Simulation summary

formula & symmetry & method & mean energy of the filled tellurium 5p states measured from the Fermi level [eV] \\
\hline
Ce2Te5 & Cmcm & r2SCAN+rVV10 & -2.87 \\